DFT results

Compound & Space group & Theory & Result \\
\hline
GdIn$_3$ & Pm$\bar{3}$m & r2SCAN & density 8.38 g/cm3; energy above the convex hull of competing phases -108 meV/atom; cohesive energy per atom 3.33 eV/atom; total density of states (TDOS) at E$_F$ 0.46 per eV per atom \\
TlSrFe$_4$O$_7$ & R3m & r2SCAN & energy above the convex hull of competing phases 73 meV/atom \\